DFT results

indium gallium zinc oxide (R3m), Au incorporated on the In sublattice (Au_{In}), ordered cell, q = +2, no phonon-electron scattering, n_def = 1e20 cm⁻³, isotropic average by PBEsol (partly with r2SCAN force constants) + T-matrix and Boltzmann transport (remark: the same calculation in r2SCAN missed its lab check on dopants that give free carriers; the defect's scattering is probably a little low; the change in the bonds probably reaches beyond the atoms calculated; the real, disordered material conducts heat much less well; probably a little high, from the phonon mesh) => lattice thermal conductivity reduction at 300 K 16 %, Δ(1/κ) at 300 K 7.9 m K/kW
corundum (aluminum oxide), S incorporated on the O sublattice (S_{O}), direction-averaged, at a neutral defect density of 1e20 cm^-3 by PBEsol (partly with r2SCAN force constants) + T-matrix and Boltzmann transport (remark: the same calculation in r2SCAN missed its lab check) => lattice thermal conductivity reduction at 300 K 15 %, Δ(1/κ) at 300 K 4.7 m K/kW
diamond (carbon), substitutional N (N_{C}), 1 × 10²⁰ cm⁻³ neutral defects, each with 1 unpaired spin by PBEsol (partly with r2SCAN force constants) + T-matrix and Boltzmann transport (remark: the same calculation in r2SCAN missed its lab check; leaves out scattering by the defect's spin or reorientation; from a small supercell, whose images affect the defect strongly) => lattice thermal conductivity reduction at 300 K 51 %, Δ(1/κ) at 300 K 0.45 m K/kW
zinc-blende GeSi (F-43m), Hf on Ge's site, ordered model, neutral, Hf relaxed off the site, 1e20 defects/cm³ by PBEsol (partly with r2SCAN force constants) + T-matrix and Boltzmann transport (remark: the same calculation in r2SCAN missed its lab check; from a small supercell, whose images affect the defect strongly; the real, disordered material conducts heat much less well) => lattice thermal conductivity reduction at 300 K 73 %, Δ(1/κ) at 300 K 24 m K/kW
zinc-blende boron phosphide (F4̄3m), interstitial Cu (Cuᵢ), defect charge +1, concentration 1e20 cm⁻³, carrier-phonon scattering not included by r2SCAN + T-matrix and Boltzmann transport (remark: this method missed its lab check on dopants that give free carriers) => lattice thermal conductivity reduction at 300 K 60 %, Δ(1/κ) at 300 K 3.2 m K/kW
aluminum nitride, As incorporated on the Al sublattice (As_{Al}), direction-averaged, at a neutral defect density of 1e20 cm^-3 by PBEsol (partly with r2SCAN force constants) + T-matrix and Boltzmann transport (remark: the same calculation in r2SCAN missed its lab check) => lattice thermal conductivity reduction at 300 K 66 %, Δ(1/κ) at 300 K 6.2 m K/kW
β-silicon carbide, Ta incorporated on the C sublattice (Ta_{C}), charge state +3, off-site Ta (interstitial–vacancy-like), free-carrier scattering neglected, defect concentration 1×10²⁰ cm⁻³ by HSE06 (partly with r2SCAN force constants) + T-matrix and Boltzmann transport (remark: the same calculation in r2SCAN missed its lab check on dopants that give free carriers; the defect's scattering is probably a little low; may not be converged in the phonon mesh) => lattice thermal conductivity reduction at 300 K 79 %, Δ(1/κ) at 300 K 6.8 m K/kW
magnesia, As incorporated on the O sublattice (As_{O}), defect charge +1, spin moment 2 μ_B, concentration 1·10²⁰ cm⁻³, neglecting scattering by free electrons and holes by r2SCAN + T-matrix and Boltzmann transport (remark: this method missed its lab check on dopants that give free carriers; the defect's scattering is probably a little low; leaves out scattering by the defect's spin or reorientation) => lattice thermal conductivity reduction at 300 K 37 %, Δ(1/κ) at 300 K 11 m K/kW
indium(III) phosphide, Mg incorporated on the In sublattice (Mg_{In}), defect charge -1, concentration 1e20 cm⁻³, carrier-phonon scattering not included by PBEsol (partly with r2SCAN force constants) + T-matrix and Boltzmann transport (remark: the same calculation in r2SCAN missed its lab check on dopants that give free carriers; the defect's scattering is probably a little low; the change in the bonds probably reaches beyond the atoms calculated) => lattice thermal conductivity reduction at 300 K 48 %, Δ(1/κ) at 300 K 18 m K/kW
aluminum antimonide, P incorporated on the Al sublattice (P_{Al}), N_defect = 1E+20 cm-3, zero defect charge by PBEsol (partly with r2SCAN force constants) + T-matrix and Boltzmann transport (remark: the same calculation in r2SCAN missed its lab check; from a small supercell, whose images affect the defect strongly) => lattice thermal conductivity reduction at 300 K 63 %, Δ(1/κ) at 300 K 42 m K/kW
zinc-blende boron arsenide, interstitial Ni (Niᵢ), N_defect = 1E+20 cm-3, zero defect charge by HSE06 (partly with r2SCAN force constants) + T-matrix and Boltzmann transport (remark: the same calculation in r2SCAN missed its lab check) => lattice thermal conductivity reduction at 300 K 85 %, Δ(1/κ) at 300 K 3.6 m K/kW
beta-gallium(III) oxide (C2/m), Se incorporated on the O sublattice (Se_{O}), threefold-coordinated O site with two octahedral Ga neighbors, neutral charge state, defect concentration 1×10²⁰ cm⁻³, directionally averaged by HSE06 (partly with r2SCAN force constants) + T-matrix and Boltzmann transport (remark: the same calculation in r2SCAN missed its lab check; probably a little high, from the phonon mesh) => lattice thermal conductivity reduction at 300 K 12 %, Δ(1/κ) at 300 K 8.6 m K/kW